First-principles data

Crystal & Case & Method & Remark & Lower bound on the uptake rate on Cu(111) relative to that on Si3N4 at 350 °C, as log10 & Upper end of the range of log10(rate on Cu(111) / rate on Si3N4) for uptake at 350 °C \\
\hline
adsorbate-free Cu(111) against non-crystalline Si3N4 with 4.3 NH2 and 4.3 NH per square nanometre & initial uptake of tetrakis(tert-butoxo)hafnium after the inhibitor aniline (100 Pa; a layer with a one-molecule gap in each cell wherever it stays), gas-phase precursor at a pressure of 10 Pa & transition-state theory on r2SCAN+rVV10 (no better than guessing on published processes) & this method missed its lab check on sticking probabilities; first steps on ideal surfaces, not a film's selectivity; one patch of a glass that a learned potential made; the limits are for a further step that takes 1 s or no time; the slab has a lower form; this approach missed its lab check on selectivity; uptake on Cu(111) is rough & -1.1 & 2.6 \\